DFT results

Within DFT (r2SCAN), AgErPb (#189) (remark: may be too low, without LO-TO splitting) is found to have a max. phonon frequency of 154 cm-1.

Within r2SCAN+U, CaCo3V4O12 (P1) is found to have a max. phonon frequency of 775 cm-1, a highest LO phonon frequency at Γ of 760 cm-1, a centroid of the phonon DOS of 354 cm-1, a Debye temperature ΘD based on the mean phonon frequency ⟨ω⟩ of 679 K, a max. phononic bandgap width of 24 cm-1 and an energy of zero-point lattice vibrations of 65.8 meV/atom.

Within DFT (r2SCAN), Ga2GeS (I-42d) is found to have a max. phonon frequency of 313 cm-1, a highest LO phonon frequency at Γ of 313 cm-1, a centroid of the phonon DOS of 189 cm-1, a Debye temperature ΘD based on the mean phonon frequency ⟨ω⟩ of 362 K, a max. phononic bandgap width of 0 cm-1 and an energy of zero-point lattice vibrations of 35.1 meV/atom.

Within DFT (r2SCAN), KIn(SeO3)2 (Pnma) is found to have a max. phonon frequency of 867 cm-1, a highest LO phonon frequency at Γ of 867 cm-1, a centroid of the phonon DOS of 334 cm-1, a Debye temperature ΘD based on the mean phonon frequency ⟨ω⟩ of 641 K, a max. phononic bandgap width of 160 cm-1 and an energy of zero-point lattice vibrations of 62.2 meV/atom.

Within DFT (r2SCAN), B9MgN (#166) is found to have a max. phonon frequency of 1212 cm-1, a centroid of the phonon DOS of 692 cm-1, a Debye temperature ΘD based on the mean phonon frequency ⟨ω⟩ of 1327 K, a max. phononic bandgap width of 89 cm-1, an energy of zero-point lattice vibrations of 128.7 meV/atom and a cv at 298 K of 0.928 J g⁻¹ K⁻¹.

AgMgIrF6 (P-31c) was studied in DFT (r2SCAN), where its max. phonon frequency equals 552 cm-1, its highest LO phonon frequency at Γ equals 552 cm-1, its centroid of the phonon DOS equals 277 cm-1, its Debye temperature ΘD based on the mean phonon frequency ⟨ω⟩ equals 532 K, its max. phononic bandgap width equals 47 cm-1 and its energy of zero-point lattice vibrations equals 51.6 meV/atom.

Cu2In2SSe3 (#5) was studied in DFT (r2SCAN) (remark: may be too low, without LO-TO splitting), where its max. phonon frequency equals 302 cm-1.

Within DFT (r2SCAN), NTi3Zn (#63) is found to have a max. phonon frequency of 613 cm-1, a centroid of the phonon DOS of 289 cm-1, a Debye temperature ΘD based on the mean phonon frequency ⟨ω⟩ of 555 K, a max. phononic bandgap width of 164 cm-1, an energy of zero-point lattice vibrations of 53.8 meV/atom and a cv at 298 K of 0.467 J g⁻¹ K⁻¹.

Within DFT (r2SCAN), AgCuF6 (#148) is found to have a max. phonon frequency of 569 cm-1, a highest LO phonon frequency at Γ of 569 cm-1, a centroid of the phonon DOS of 281 cm-1, a Debye temperature ΘD based on the mean phonon frequency ⟨ω⟩ of 538 K, a max. phononic bandgap width of 52 cm-1 and an energy of zero-point lattice vibrations of 52.2 meV/atom.

Within DFT (r2SCAN), CuLa3S7Sn (#173) is found to have a max. phonon frequency of 395 cm-1, a highest LO phonon frequency at Γ of 395 cm-1, a centroid of the phonon DOS of 185 cm-1, a Debye temperature ΘD based on the mean phonon frequency ⟨ω⟩ of 354 K, a max. phononic bandgap width of 37 cm-1 and an energy of zero-point lattice vibrations of 34.3 meV/atom.

AgGa3As2Se2 (P-4m2) was studied in DFT (r2SCAN), where its max. phonon frequency equals 286 cm-1, its highest LO phonon frequency at Γ equals 285 cm-1, its centroid of the phonon DOS equals 159 cm-1, its Debye temperature ΘD based on the mean phonon frequency ⟨ω⟩ equals 304 K, its max. phononic bandgap width equals 0 cm-1 and its energy of zero-point lattice vibrations equals 29.5 meV/atom.

Within DFT (r2SCAN), ordered Fe3Ge0.5Si0.5 (#123) is found to have a max. phonon frequency of 353 cm-1, a centroid of the phonon DOS of 217 cm-1, a Debye temperature ΘD based on the mean phonon frequency ⟨ω⟩ of 417 K, a max. phononic bandgap width of 0 cm-1, an energy of zero-point lattice vibrations of 40.4 meV/atom and a cv at 298 K of 0.415 J g⁻¹ K⁻¹.